Calculated properties

| Crystal | Space group | Case | Functional | Remark | Result |
|---|---|---|---|---|---|
| bixbyite In2O3 | Ia-3, #206 | complex of a Zn atom occupying an In lattice site and an Al atom occupying an In lattice site, charge 0, spin 1/2, on the In site with 6 O at a mean 2.18 Å and the In site with 6 O at a mean 2.19 Å, about C1 symmetry, nucleus: In with 6 O at 2.11 to 2.28 Å, 4.69 Å from the atom with the most spin | PBEsol on HSE06 geometries | a lower, rearranged state exists; the isotropic part lacks core polarization | isotropic ¹¹⁵In hyperfine coupling a -44.2 MHz; axial ¹¹⁵In hyperfine coupling b (A∥ = a + 2b) 2.75 MHz |
| a Si vacancy near the interface of pseudomorphic Si0.5Ge0.5 on Si(001) | - | 3.4 Å into the Si from interface 1 | HISS | one site in one model; the defect moves or rebonds away from this site; the same calculation in HSE06 missed its lab check | transition level above valence band of Si0.5Ge0.5 (0/-1) 0.37 eV; transition level above valence band of Si0.5Ge0.5 (-1/-2) 0.63 eV |
| amorphous InGaZnO_x (In/Ga/Zn molar ratio 3/1/1) | - | O atom (bonded to 2 In and 2 Zn; to 2 In and 1 Zn without the defect; 3.59 Å from the defect) at interstitial H (charge -1; as H on metal; nearest metals Ga at 1.8 Å, In at 1.9 Å, Zn at 3.0 Å, In at 3.4 Å and In at 3.4 Å) | LAK on r2SCAN geometries | such values missed their lab check; a learned potential made the glass; usually not the lowest form at this charge | quadrupole coupling C_Q of ¹⁷O 4.07 MHz |
| V_O + H near the SiO2/GaN(1-100) interface | - | in the amorphous SiO2, 0.7 Å away from interface 1 | HSE | one site in one model | net spin moment (charge state +1) 0.00 μB; length of the H atom's shortest bond, to Si (charge state +1) 1.573 Å; intrinsic atomic orbital (IAO) charge of the H atom (charge state +1) -0.16 e |
| α-quartz SiO2 | - | complex of interstitial F and a Zr atom occupying a Si lattice site, charge 0, spin 1/2, about C1 symmetry, nucleus: Zr with 4 O at 1.91 to 2.16 Å and 1 F at 2.07 Å, part of the defect, 2.16 Å from the atom with the most spin | r2SCAN on HSE06 geometries | the isotropic part is numerically unsure by about 3 MHz; the isotropic part lacks core polarization; in a test radical the isotropic part was over 25% off the all-electron value | isotropic ⁹¹Zr hyperfine coupling a 14.9 MHz |
| diamond cubic Si | - | complex of a substitutional Zn atom and a substitutional S atom, charge +1, spin 1/2, about Cs symmetry, nucleus: Zn with 3 Si at 2.34 to 2.41 Å and 1 S at 2.59 Å, part of the defect, 2.41 Å from the atom with the most spin | HSE | probably depends on the cell's size; the isotropic part lacks core polarization | principal ⁶⁷Zn hyperfine value (smallest in size) -2.79 MHz; principal ⁶⁷Zn hyperfine value (middle in size) -32.1 MHz; principal ⁶⁷Zn hyperfine value (largest in size) -35.2 MHz |
| BH3* dissociation into BH2* + H* on the Ir(111) surface at an acac coverage of 1.9 nm⁻² | - | 1.61 nm² cell, acac: acetylacetonate | optB88-vdW//rev-vdW-DF2 | the same calculation in rev-vdW-DF2 missed its lab check on clean surfaces' barriers; the saddle is mainly another motion than the bond's breaking; the clean surface's cell may differ in width; the clean surface's value is doubtful; further bonds break past the saddle | energy of the transition state less that on the clean surface, both relative to the gas 0.12 eV |
| monoclinic ZrO2 | P21/c, #14 | Cd atom occupying a Zr lattice site, charge -1, spin 1/2, about C1 symmetry, nucleus: Zr with 7 O at 2.06 to 2.29 Å, 2.15 Å from the atom with the most spin | r2SCAN on HSE06 geometries | this charge is never the stable one | quadrupole coupling eQVzz/h of ⁹¹Zr 25.4 MHz; net spin on the atom (in its Voronoi cell) -0.009 electrons |
| alpha-GaN | - | complex of a Fe atom occupying a Ga lattice site and an As atom occupying a N lattice site, charge 0, spin 5/2, about C3v symmetry, nucleus: N with 3 Ga at 1.94 Å and 1 Fe at 1.95 Å, 1.95 Å from the atom with the most spin, mean of 3 alike | r2SCAN on HSE06 geometries | in a test radical the isotropic part was over 25% off the all-electron value | isotropic ¹⁴N hyperfine coupling a 5.54 MHz; axial ¹⁴N hyperfine coupling b (A∥ = a + 2b) 0.95 MHz |
| B on Pd's site in amorphous Pd80Si20 | - | mean over sites | PBEsol on r2SCAN geometries | not checked against measurements; a learned potential made the glass | substitution energy (against bulk B and bulk Pd) 1.29 eV |
| Si vacancy containing extra H near the interface of amorphous SiO2 on amorphous InGaZnO4 | - | in the amorphous SiO2, 1.8 Å away from interface 1 | TASK | one site in one model; one charge is only metastable; includes a wider rearrangement of the stack; a broken-symmetry spin state; the same calculation in HSE06 missed its lab check | transition level above valence band of amorphous InGaZnO4 (+2/+1) -1.48 eV |
| the reaction Ru(cymene)(chd)* → Ru(cyclo[CH2CHCHCHCHCH])(cymene)* + H* on Ru(10-15) precovered with 11.8 H per nm² | - | 1.69 nm² cell, chd: 1,3-cyclohexadiene, cymene: p-cymene | harmonic transition-state theory on RPBE//rev-vdW-DF2 | no saddle, as the path falls straight to the products; may be too fast, as any rise to the separated fragments isn't counted | log10 of the reaction probability per collision from the gas (300 °C, if the layer doesn't block it) -11.9 |
| hydroxylated (001) surface of monoclinic HfO2 with 7.6 bridging OH groups per nm² | - | surface O atom (bonded to H and 2 Hf, and to Hf of the adsorbate; 0.1 Å above the adsorbate-free surface's top heavy atom) beside intact adsorbed HfCl4, θ = 0.95 nm⁻² | PBEsol ΔSCF on r2SCAN+rVV10 geometries | its lab check passed, but had no case like this; partly dissociated, with a bond stretched by over 18% | core-level O 1s binding energy (from the vacuum level of the adsorbate-free surface, calibrated to one measured line) 537.25 eV; core-level O 1s binding-energy shift (relative to the substrate's own line) 1.84 eV |
| a shorted capacitor of polar (Pca21) Hf0.5Zr0.5O2 (111) between Ru(0001) electrodes | - | 6 cation planes thick, ordered alloy, hcp Ru strained to fit the film, abrupt single-domain model, polarization counted from cubic fluorite, with Mg in place of all the outermost cations and 1 O removed for each outermost cation at its top interface, at the top electrode | r2SCAN+rVV10 | this method missed its lab check; includes any change in the interface's bonding | change in the electron barrier on polarization switching (pointing away from the electrode minus toward it) 0.62 eV; effective screening length 0.098 Å |
| inward diffusion of F at the Sc-terminated ScSi(010) surface | - | axes c < a < b, the most weakly bound atom of an adsorbed layer of 10.3 F atoms/nm² (6 per cell), with the others left on the surface, from its most stable site on the surface to that up to 2.15 Å deep | RPBE on rescaled rev-vdW-DF2 geometries | not checked against measurements; the saddle leads to a state with another adatom moved | overall barrier (without zero-point energy) 1.03 eV |
| product complex of the gas-phase protolysis Ru(CH3)Cp(CO)2 + CH3OH → Ru(CH3O)(CH3)(CO)2 + CpH | - | spin-zero state | PW6B95-D3(BJ)//ωB97X-D3(BJ) | not checked against measurements | enthalpy at 298 K relative to the separated reactants 112.1 kJ/mol |
| clean (110) surface of In0.5Ga0.5As | - | O atom (bonded to C, and to Ga of the surface) of intact adsorbed HCOOH, θ = 0.69 nm⁻² | PBEsol ΔSCF on r2SCAN+rVV10 geometries | its lab check passed, but had no case like this; the alloy is an ordered stand-in; less sure, as electrons probably drifted into a level that the hole pulls down | core-level O 1s binding energy (from the vacuum level of the adsorbate-free surface, calibrated to one measured line) 537.77 eV |
| zincblende SiC | - | complex of a B atom occupying a Si lattice site and a B atom occupying a C lattice site, 3C polytype, charge -1, C3v symmetry, local vibrational mode: the 2nd highest of 2, 2-fold degenerate, in a phonon gap | HSE06 at r2SCAN's lattice | its lab check passed, but had no case like this | harmonic wavenumber 731 cm-1 |
| amorphous Ga-Zn oxide (Ga:Zn = 1:1) | - | O atom (neighbours Zn at 1.89 Å (which has 3 O), Zn at 1.91 Å (3 O), Zn at 1.95 Å (4 O), Zn at 2.13 Å (4 O); 2.73 Å from the defect) at an O vacancy (charge +2; the missing O was bonded to 1 Ga and 2 Zn; nearest metals Ga at 2.3 Å, Zn at 2.4 Å, Zn at 2.9 Å, Ga at 2.9 Å and Ga at 3.1 Å), 1 eV broadening, energy scale calibrated to ZnO's measured peak | r2SCAN with a full core hole | such values missed their lab check; a learned potential made the glass | onset of the O K-edge absorption (where the cross-section reaches 0.25 Mb) 531.99 eV; centroid of the O K-edge absorption (over 528 to 548 eV) 538.64 eV; peak energy of the O K-edge absorption (1st of 2 peaks) 533.3 eV; peak energy of the O K-edge absorption (2nd of 2 peaks) 536.7 eV |
| W | Im-3m, #229 | kink in a ledge lying along [1-11] on the (110) surface plane, non-reconstructed (17 14 -5) vicinal model, 11.8 Å between kinks, 9.2 Å terraces | GGA-PBEsol | not checked against measurements; depends on the convention for the step's length, here its perpendicular projection | kink formation energy (of one of its two sorts of kink) 313 meV |
| amorphous InGaZnO_x (In/Ga/Zn molar ratio 4/1/1) | - | O atom (neighbours In at 2.09 Å (which has 6 O), In at 2.16 Å (5 O), In at 2.18 Å (5 O), In at 2.26 Å (7 O)), lower-energy rearrangement of defect-free quenched sample 7, with a broadening of 1 eV, photon energies calibrated to the peak measured for ZnO | r2SCAN with half a core hole | such values missed their lab check; a learned potential made the glass | onset of the O K-edge absorption (where the cross-section reaches 0.25 Mb) 531.40 eV; centroid of the O K-edge absorption (over 528 to 548 eV) 538.69 eV; peak energy of the O K-edge absorption (1st of 2 peaks) 533.2 eV; peak energy of the O K-edge absorption (2nd of 2 peaks) 539.1 eV |
| HfZrO4 | Pc | C on O's site next to La on Zr's site, polar orthorhombic phase, Hf and Zr in alternate (001) planes, charge +1, at a 4-fold site of O, C1 symmetry, local vibrational mode: the only one | r²SCAN | the structure may be metastable in r2SCAN | share of the mode's kinetic energy (on the defect's C) 0.67; share of the mode's kinetic energy (on an O 1.50 Å from the defect's C) 0.15; share of the mode's kinetic energy (on an O 1.51 Å from the defect's C) 0.14 |
| polar orthorhombic (Pca21) HfO2 with Y on 6.25% of the cation sites, Ce on 3.12% of the cation sites and compensating vacancies on 1.56% of the O sites | - | stress-free, one quasi-random Hf29Y2CeO63 cell | r²SCAN | not checked against measurements | Hill bulk modulus 211 GPa; Hill shear modulus 105 GPa |
| polar orthorhombic (Pca21) HfO2 with N on 3.12% of the anion sites and compensating vacancies on 1.56% of the O sites | - | sharing the in-plane lattice of the polar phase's (111) film at +2% biaxial strain, in the orientation where its own energy is lowest, Hf32O61N2 computational cell | GGA-PBEsol | not checked against measurements | energy relative to the polar Pca21 film 0.0 meV per formula unit |